First-principles data

Task: estimate the GGA-PBEsol result for the silver interstitial in tetragonal GeO2 (in the most stable geometry along its diffusion pathway) (remark: the supercell may bias an open shell's anisotropy; not checked against measurements).
Answer: lowest principal value of the elastic dipole tensor for q = +2, EF = E_VBM (positive = expansive) 17.3 eV, middle eigenvalue of the elastic dipole tensor, charge state +2, EF at the valence band maximum (positive for lattice expansion) 29.7 eV and P_max(q = +2, EF = E_VBM), largest eigenvalue of the elastic dipole tensor (positive = expansion) 40.7 eV

Task: estimate the HSE06 on r2SCAN geometries result for an O atom (bonded to 3 In and 1 Ga; 2.51 Å from the defect) at an O vacancy with one H 2.5 Å away (charge -1; as H on metal; the missing O was bonded to 2 In and 1 Ga; the metals nearest to the vacant site are In at 1.4 Å, Ga at 1.6 Å, In at 2.2 Å, In at 3.2 Å and In at 3.5 Å) in amorphous indium gallium zinc oxide with an atomic ratio of In:Ga:Zn = 10:1:1 (remark: such values missed their lab check; a learned potential made the glass; metals trap two of the electrons, and in HSE06 such forms are almost never as stable as charge +1; the sign means little, as η is near 1).
Answer: nuclear quadrupole coupling constant C_Q of ¹⁷O -2.74 MHz

Task: estimate the r2SCAN+rVV10 result for the etch step (*Si)2(*SiI)SiI + H2O(g) + H2O(g) → (*Si)2(*SiI)Si(OH) + HI(g) + H2O(g) (H2O replacing I, with a second H2O as the proton's relay) on I-terminated Si(100)-(2×1) (one I per dimer atom) (A_cell = 1.18 nm²) (remark: this method missed its lab check on barriers; a higher saddle may lie on the way; includes the strain of a crowded layer).
Answer: Ea (from the adsorbed state) 1.02 eV and relative TS energy (separated reactants = 0) 0.39 eV

Task: estimate the PBEsol on r2SCAN+rVV10 geometries result for a short-circuited metal-insulator-metal stack (metal: Pt(111), insulator: wurtzite Al0.67Sc0.33N(0001)) (8 cation planes thick, ordered alloy with zigzag chains of the rarer cation, fcc Pt strained to fit the film, single domain, with In in place of all the outermost cations at its top interface, polarized away from the top interface) (remark: not checked against measurements; an interface reacted).
Answer: E⊥ in the film (normal to the film plane, negative if opposing P) -2.2 MV/cm

Q: What does r2SCAN on r2SCAN+rVV10 geometries give for a C atom (bonded to H and 2 C, and to Ta of the surface; C-C 1.52 Å, C-surface Ta 2.27 Å) of intact adsorbed Ru(EtCp)2 on uncovered, distorted (100) face of TaN in its cubic phase (at a coverage of 0.65/nm²) (remark: the thin slab distorts; the surface is metastable, as it has a lower form; a lower magnetic state wasn't used; partly dissociated, with a bond stretched by over 18%; a bond of the surface opens)?
A: The ground-state QTAIM charge of C is -0.28 e, the C Bader charge (core-hole state, incl. hole charge) is -1.12 e and the gain in QTAIM electron population of the adsorbate due to the core hole (exaggerates the charge transfer) is 0.73.

Task: estimate the DD-PBE0 on HSE06 geometries result for La on Hf's site next to Nb on Hf's site in monoclinic HfO2 [P21/c] (charge +1, spin 1/2, about C1 symmetry, nucleus: La with 7 O at 2.30 to 2.42 Å, part of the defect, 4.38 Å from the atom with the most spin) (remark: the isotropic part lacks core polarization).
Answer: isotropic part of the ¹³⁹La hyperfine tensor 119 MHz and lanthanum-139 axial hyperfine parameter b (with A∥ = a + 2b) 39.0 MHz

Q: What does r2SCAN+rVV10 give for layered hexagonal (held flat) GaN with P on 4.17% of the anion sites (stress-free, Ga48P2N46 cell) (remark: not checked against measurements)?
A: The energy relative to the wurtzite-type (B4) structure is 510.5 meV per formula unit.

Task: estimate the r2SCAN-D4/SMD//B3LYP-D4 result for the aqueous cleavage of the Hf-O bond of Hf(OH)2F-OHf(OH)3 (a cluster model of HfO2) by H2O2 (keeping its O-O bond) (3 further explicit waters, etchant at 1 mol/L, a path on which the metal first binds the new group) (remark: this method missed its lab check; includes the metal's uptake of water; the metal may hold too few waters; forms with a further bridge, which can be much lower, were left out).
Answer: relative Gibbs energy of IM3 (bond unbroken, new non-aqua ligand on the metal center, separated reactants = 0, 25 °C) -134.1 kJ mol⁻¹, ΔG(TS4) vs. separated reactants (Hf–O cleavage, 25 °C) -77.5 kJ mol⁻¹ and Gibbs energy ΔG of the post-reactive complex relative to the reactants at infinite separation (25 °C) -97.1 kJ mol⁻¹

Task: estimate the ωB97X-D3(BJ) result for the ZrCl4 + CH3CH2OH → Zr(CH3CH2O)Cl3 + HCl TS (protolysis, gas phase) (along the singlet reaction coordinate).
Answer: distance between the Zr and Cl atoms of the bond being broken 2.77 Å, Mayer bond order of the scissile zirconium–chlorine bond 0.41, distance between the H and O atoms of the bond being broken 1.41 Å, Mayer bond order of the scissile hydrogen–oxygen bond 0.21, bond-forming Zr···O distance 2.00 Å and Mayer bond index for the forming Zr-O bond 0.77

Task: estimate the PBEsol on HSE06 geometries result for Fe on Ga's site next to Li on Ga's site in beta-Ga2O3 [C2/m] (charge -2, spin 5/2, on the Ga site with 6 O at a mean 2.00 Å and the Ga site with 6 O at a mean 2.00 Å, about C1 symmetry, nucleus: Fe with 6 O at 1.86 to 2.24 Å, part of the defect and with the most spin) (remark: transition-metal guests' couplings missed their lab check; the orbital term is left out, and may be large).
Answer: isotropic component of the ⁵⁷Fe A tensor -16.3 MHz and anisotropic ⁵⁷Fe hyperfine coupling constant b (A∥ = a + 2b) 0.17 MHz

Task: estimate the r2SCAN+rVV10//rev-vdW-DF2 result for the reaction Zr(C2H5)Cp2Cl* + H* → ZrCp2Cl* + C2H6* on Al-terminated D023-ZrAl3(110) (remark: this method puts whole depositions too far uphill).
Answer: ΔE_rxn (species adsorbed separately) -0.78 eV

Task: estimate the transition-state theory on r2SCAN+rVV10 result for the reaction Si-Si + HBr → Si-Br + H-Si of one molecule with one Si-Si bond in a-Si:H (10% H, H12Si108 cell) (one Si–Si bond (2.43 Å) chosen for a low-lying TS, with 4 Si around the attacked atom and 4 Si around the leaving atom, whose other bonds lie at 94°, 104° and 126° to it) (remark: not checked against measurements; a learned potential made the glass; no tunnelling or back reaction).
Answer: log10 of the frequency factor in s⁻¹ at 25 °C, zero-point term included 13.6, log10 of the rate constant in s⁻¹ from the pre-reaction complex at 400 °C 10.1, log10 of the frequency factor in s⁻¹ at 400 °C, zero-point term included 12.8, log10 of the rate constant in s⁻¹ from the pre-reaction complex at 900 °C 11.1 and log10 of the frequency factor in s⁻¹ at 900 °C, zero-point term included 12.6

Q: What does optB86b-vdW give for a bilayer of α-In2Se3-type Ga2Te3 (fourfold side up) on α-In2Se3-type Ga2Te3 (fourfold side down) in AbBcA AbCcA stacking (site order: bottom to top, uppercase = anion) (remark: not checked against measurements; rough, as the gap is nearly or fully closed; a layer's own planes slip at some shifts, so it may keep its form only by symmetry; a layer's own planes begin to slip between the stable stackings; sensitive to the choice of valence shells)?
A: The stacking energy relative to AbBcA BcAaB is 141.49 meV per unit cell.

Q: What does GGA-PBEsol give for perovskite-phase KNbO3 ((110) epilayer with +2% biaxial strain, sp. gr. P1) (remark: not checked against measurements; functionals give different space groups; one mode may be slightly unstable)?
A: The strain-induced energy change ΔE from the zero-stress state is 35.4 meV per formula unit and the average in-plane stress (tensile positive) is 4.3 GPa.

Task: estimate the ωB97M-V//ωB97X-D3(BJ) result for the gas-phase protolysis Mo(NH2)F5 + NH3 → Mo(NH2)2F4 + HF (remark: this method missed its lab check on transition metals' reaction enthalpies).
Answer: heat of reaction ΔH at 298 K 25.7 kJ mol⁻¹, molar Gibbs energy change on reaction at 100 °C and a pressure of 1 bar 30.6 kJ mol⁻¹, molar Gibbs energy change on reaction at 200 °C and a pressure of 1 bar 31.6 kJ mol⁻¹, molar Gibbs energy change on reaction at 300 °C and a pressure of 1 bar 32.5 kJ mol⁻¹ and molar Gibbs energy change on reaction at 400 °C and a pressure of 1 bar 33.2 kJ mol⁻¹

Q: What does PBE0-D3(BJ)//ωB97X-D3(BJ) give for the gas-phase dissociation WO2(NEt2)2 → WO2(NEt2) + NEt2 (remark: not checked against measurements)?
A: The ΔE_diss(0 K) is 3.80 eV.

Task: estimate the r2SCAN+rVV10 result for antipolar orthorhombic (Pbca) ZrO2 with N on 1.56% of the anion sites and F on 1.56% of the anion sites (stress-free, Zr32O62NF cell).
Answer: volume/cation 33.74 Å³

Q: What does BEEF-vdW on rev-vdW-DF2 geometries give for an ordered monolayer of the amine C6H7N (R-NH2 → RNH2*, R = phenyl) on clean Ir(111) (2-molecule cell, 4.49 molecules/nm²) (remark: not checked against measurements; a thicker slab probably binds a little more strongly; not every molecule is bonded to the surface)?
A: The average reaction energy per adsorbate (uncoated surface and gas as reference, negative = favourable) is -0.72 eV.

Q: What does LAK on r2SCAN geometries give for an O atom (bonded to 3 In and 1 Ga; 3.99 Å from the defect) at interstitial H (charge +1; as a hydroxyl; nearest metals Ga at 2.4 Å, In at 2.6 Å, In at 2.7 Å, In at 3.4 Å and In at 3.6 Å) in amorphous InGaO_x (In/Ga = 3/1) (remark: such values missed their lab check; a learned potential made the glass)?
A: The nuclear quadrupole coupling constant C_Q of ¹⁷O is 2.15 MHz.

Q: What does r2SCAN molecular dynamics give for the recoil ejection of InCl from the surface of restructured form of amorphous InGaZnO4 with OH, subsequently with OH swapped for Cl at 3.4/nm² (InCl launched as a whole along the outward normal, its In having 4 bonds to surface O and lying 1.89 Å below the outermost atom, 1.16 nm² surface cell, T = 0 K) (remark: not checked against measurements; may be off, as the trajectory didn't conserve energy well; it passes close to another atom; a learned potential made the glass; the threshold for a recoil of one of its atoms alone could be quite different)?
A: The recoil energy threshold for removal of In as InCl(OH) is 13.7 eV.

Q: What does r2SCAN on r2SCAN+rVV10 geometries give for the reaction Y-O + HCl → Y-Cl + H-O of one molecule with one Y-O bond in amorphous Y2O3 (mean over 3 typical bonds) (remark: the same calculation in r2SCAN+rVV10 missed its lab check on reaction energies; a learned potential made the glass; the search is unsure in glasses with a metal; at some sites the attacked bond doesn't fully break; at some sites it includes a lasting rearrangement of the glass)?
A: The net reaction energy E_rxn (reference: molecule in vacuum and empty glass matrix, negative values favorable) is -0.15 eV.

Task: estimate the HSE06 on r2SCAN geometries result for an O atom (bonded to 3 In and 1 Zn; 3.38 Å from the defect) at an O vacancy holding one H (charge +1; as H on metal; the missing O was bonded to 2 In and 2 Zn; nearest metals Zn at 1.9 Å, Zn at 2.0 Å, In at 2.2 Å, In at 2.4 Å and Ga at 3.3 Å) in amorphous indium gallium zinc oxide with an atomic ratio of In:Ga:Zn = 5:1:3 (remark: such values missed their lab check; a learned potential made the glass).
Answer: nuclear quadrupole coupling constant C_Q of ¹⁷O 2.51 MHz

Q: What does transition-state theory on ωB97M-V//r2SCAN+rVV10 give for the reaction GeH4(g) → GeH3* + H* (dissociative adsorption; GeH3 goes to the N atom and H to the Al atom) at two bonded surface atoms (bare Al and bare N) on bare AlN(10-10) surface (in-plane supercell area 1.23 nm²) (remark: r2SCAN+rVV10 missed its lab check on barriers)?
A: The log10 of the reaction rate per free site in s⁻¹ from the gas at 1 Torr and 1100 °C is 3.2, the log10 of the reaction rate per free site in s⁻¹ from the gas at 1 Torr and 1350 °C is 3.2, the log10 of the reaction rate per free site in s⁻¹ from the gas at 1 Torr and 1600 °C is 3.2, the log k (base 10, s⁻¹) referenced to the adsorbed state, T = 1100 °C is 10.6, the log k (base 10, s⁻¹) referenced to the adsorbed state, T = 1350 °C is 10.8 and the log k (base 10, s⁻¹) referenced to the adsorbed state, T = 1600 °C is 10.9.

Q: What does transition-state theory on PBEsol give for a Sb monomer at a close-packed step on Ta(110) (remark: the same calculation in r2SCAN+rVV10 missed its lab check on barriers)?
A: The Γ_hop per path for step descent at 25 °C is 2.3e-05 s⁻¹, the Γ_hop per path for step descent at 100 °C is 0.058 s⁻¹, the Γ_hop per path for step descent at 250 °C is 440 s⁻¹ and the Γ_hop per path for step descent at 400 °C is 63000 s⁻¹.